Simulation summary

Q: What does DFT (PBE) give for SnPb$_{3}$Te$_{4}$ (space group Pm$\bar{3}$m, #221)?
A: The E$_{form}$ is -0.38 eV atom⁻¹.